When Li2Ag4Te3 (P2/c) is calculated with Meep, on r2SCAN+D4 with the gap of HSE06, the wire-grid extinction ratio at 248 nm is 39.6 dB and the wire-grid transmittance at 248 nm is 41 %. We ran r2SCAN+rVV10 on Zr₆PbTe(2 1 0) surface (Pm3̄) and found that its surface energy is 1.6 J/m2. We ran r2SCAN meta-GGA on CuHg₂AlTe₄ (I4̄) (temperature: 300) and found that its lattice thermal conductivity in its best direction at 300 K by the Boltzmann equation in r2SCAN is 1.20 W/(m K), its mean lattice thermal conductivity with one isotope of each element at 300 K by the Boltzmann equation in r2SCAN is 1.20 W/(m K), its share of the heat-carrying phonons' scattering that is by four-phonon collisions in r2SCAN at 300 K is 28 %, its free path beyond which half of the heat is carried at 300 K by the Boltzmann equation in r2SCAN is 97.5 nm, its lattice thermal conductivity along a at 300 K by the Boltzmann equation in r2SCAN is 1.20 W/(m K) and its lattice thermal conductivity along b at 300 K by the Boltzmann equation in r2SCAN is 1.20 W/(m K). When BaMn₂As₂ (I4/mmm) (temperature: 300) is calculated with Boltzmann equation in PET-OMat, on a structure that the potential relaxed and DFT didn't, the mean lattice thermal conductivity at 300 K by the Boltzmann equation in a learned potential is 6.43 W/(m K), the lattice thermal conductivity in its best direction at 300 K by the Boltzmann equation in a learned potential is 6.91 W/(m K), the lattice thermal conductivity in its worst direction at 300 K by the Boltzmann equation in a learned potential is 5.48 W/(m K), the ratio of the best direction's lattice thermal conductivity to the worst's at 300 K by the Boltzmann equation in a learned potential is 1.26, the mean lattice thermal conductivity with one isotope of each element at 300 K by the Boltzmann equation in a learned potential is 6.47 W/(m K) and the mean width of the phonons, as a share of their frequency, at 300 K by the Boltzmann equation in a learned potential is 0.78 %. We ran Boltzmann equation in r2SCAN on CsRbPbSnBi₂ (P2₁2₁2₁) (temperature: 300) and found that its mean lattice thermal conductivity in r2SCAN at 300 K is 0.14 W/(m K), its lattice thermal conductivity in its worst direction at 300 K by the Boltzmann equation in r2SCAN is 0.12 W/(m K), its ratio of the best direction's lattice thermal conductivity to the worst's at 300 K by the Boltzmann equation in r2SCAN is 1.32, its mean width of the phonons, as a share of their frequency, at 300 K by the Boltzmann equation in r2SCAN is 7.60 % and its share of the lattice thermal conductivity that is tunnelling between modes at 300 K by the Boltzmann equation in r2SCAN is 34.00 %. We ran r2SCAN meta-GGA on Cd2PCl (I-42d) and found that its net moment is 0.0 μB/atom. We ran AMSET without the carriers' screening of phonons (r2SCAN's bands fitted to HSE06's, with spin-orbit coupling) on Na2AuSb (Cmcm) (temperature: 600, bands: hse06, carriers: electrons, doping: 19) and found that its Seebeck coefficient with 10¹⁹ electrons per cm³ at 600 K by AMSET is -296 μV/K, its peak power factor with electrons at 600 K by AMSET is 19.4 μW/(cm K²), its peak power factor with electrons at 600 K by AMSET along the best axis is 44.1 μW/(cm K²), its ratio of the best axis's peak power factor with electrons at 600 K by AMSET to the worst axis's at that doping is 7.0 and its peak figure of merit with electrons at 600 K for an assumed lattice is 0.68. When the (100) surface of Mg4As2Te (Fd-3m) is calculated with r2SCAN meta-GGA, the surface energy is 0.7 J/m2. We ran r2SCAN meta-GGA on Dy₆TeO₁₂ (R3̄) and found that its shear modulus is 77.1 GPa and its Young's modulus is 199 GPa. We ran r2SCAN meta-GGA on CoB (Cmcm) (remark: the magnetic order is undecided) and found that its net moment is 0.0 μB/atom. When Mg₂W₃O₈ (Cm) is calculated with r2SCAN meta-GGA, the lattice thermal conductivity in its best direction at 300 K by the Boltzmann equation in r2SCAN is 19.37 W/(m K). We ran r2SCAN meta-GGA on AlSi₇C₈(1 1 0) surface (F4̄3m) and found that its surface energy is 2.9 J/m2.